formula & system & method & remark & result \\
\hline
first intermediate in the aqueous cleavage of the Si-O bond of SiF3-OSiH3 (a cluster model of SiO2) by water (helped by NH4⁺) & 3 further explicit waters, etchant at 1 mol/L, associative path; at this point: adduct & ωB97M-V/SMD//B3LYP-D4 & - & Wiberg bond order between the central Si and the leaving O 0.67; intrinsic atomic orbital (IAO) charge on the Si center 2.03 e; IAO charge q(O) of the leaving atom -1.01 e \\
the gas-phase dissociation Mo(CO)3(PF3)⁺ → Mo(CO)3⁺ + PF3 & - & ωB97M-V//ωB97X-D3(BJ) & not checked against measurements; far from the other functionals & D(0 K) 1.30 eV \\
neutral Ge atom interacting with a neutral I atom in vacuum & lowest electronic state found, relative to the separated-atom limit & scalar-relativistic LDA & not checked against measurements & interaction energy at a separation of 0.3 Å 10063.3 eV; interaction energy at a separation of 0.35 Å 6803.2 eV; interaction energy at a separation of 0.4 Å 4788.1 eV; interaction energy at a separation of 0.45 Å 3367.8 eV; interaction energy at a separation of 0.5 Å 2425.0 eV; interaction energy at a separation of 0.6 Å 1360.4 eV \\
stepped H-terminated 4H-SiC(000$\bar{1}$) surface with bilayer-high steps & reaction AlCH3(g) + H* → AlH(CH3)* (insertion in a surface bond) at a surface Si atom at a step's edge, lateral cell area of 2.62 nm² & transition-state theory on r2SCAN+rVV10 & not checked against measurements & decadic logarithm of the rate per available site in 1/s, from the gas phase over the barrier, at 1 Torr and 1100 °C -0.1; decadic logarithm of the rate per available site in 1/s, from the gas phase over the barrier, at 1 Torr and 1350 °C 0.4; decadic logarithm of the rate per available site in 1/s, from the gas phase over the barrier, at 1 Torr and 1600 °C 0.8; log k (base 10, s⁻¹) referenced to the adsorbed state, T = 1100 °C 7.9; log k (base 10, s⁻¹) referenced to the adsorbed state, T = 1350 °C 8.5 \\